crystal & space group & theory & result \\
\hline
Ir3Rh2Co2 & C2/m & r2SCAN meta-GGA & elastic stiffness C46 -32.1 GPa \\
PtMoHf2 & P4/mmm & r2SCAN meta-GGA & elastic stiffness C11 274 GPa; elastic stiffness C12 163 GPa; elastic stiffness C13 120 GPa; elastic stiffness C33 301 GPa; elastic stiffness C44 61.0 GPa; elastic stiffness C66 66.5 GPa \\
V6RuRh & Cmmm & r2SCAN meta-GGA & elastic stiffness C44 137 GPa; elastic stiffness C55 72.1 GPa; elastic stiffness C66 70.4 GPa \\
C10H9ClO3 & P-1 & r²SCAN+rVV10 & elastic stiffness C24 2.1 GPa; elastic stiffness C25 -1.5 GPa; elastic stiffness C26 -8.4 GPa; elastic stiffness C34 2.0 GPa; elastic stiffness C35 4.5 GPa; elastic stiffness C36 -0.6 GPa \\
CdCsPO4 & P21 & r2SCAN meta-GGA & elastic stiffness C46 2.3 GPa \\
Ti3CSbN & P-3m1 & r2SCAN meta-GGA & elastic stiffness C11 277 GPa; elastic stiffness C12 140 GPa; elastic stiffness C13 118 GPa; elastic stiffness C33 273 GPa; elastic stiffness C44 95.1 GPa; elastic stiffness C14 0.4 GPa \\
Ga3Ni2Ca & Cmcm & r2SCAN meta-GGA & elastic stiffness C11 112 GPa; elastic stiffness C12 79.2 GPa; elastic stiffness C13 57.5 GPa; elastic stiffness C22 174 GPa; elastic stiffness C23 72.0 GPa; elastic stiffness C33 193 GPa \\
GaNi2Ca & R-3m & r2SCAN meta-GGA & elastic stiffness C11 169 GPa; elastic stiffness C12 59.2 GPa; elastic stiffness C13 67.2 GPa; elastic stiffness C33 200 GPa; elastic stiffness C44 45.1 GPa; elastic stiffness C14 5.7 GPa \\
PdV12Si3 & Pmmm & r2SCAN meta-GGA & elastic stiffness C44 92.3 GPa; elastic stiffness C55 98.8 GPa; elastic stiffness C66 87.3 GPa \\
TbPd2Ge & Pnma & r2SCAN meta-GGA & elastic stiffness C11 173 GPa; elastic stiffness C12 104 GPa; elastic stiffness C13 103 GPa; elastic stiffness C22 215 GPa; elastic stiffness C23 92.1 GPa; elastic stiffness C33 170 GPa \\
Ta2Ca4O9 & P21/c & r2SCAN meta-GGA & elastic stiffness C11 248 GPa; elastic stiffness C12 91.5 GPa; elastic stiffness C13 83.4 GPa; elastic stiffness C22 240 GPa; elastic stiffness C23 92.7 GPa; elastic stiffness C33 246 GPa \\
Y6SiTe3S2 & C2/m & r²SCAN+rVV10 & elastic stiffness C11 135 GPa; elastic stiffness C12 36.5 GPa; elastic stiffness C13 53.3 GPa; elastic stiffness C22 135 GPa; elastic stiffness C23 53.1 GPa; elastic stiffness C33 127 GPa \\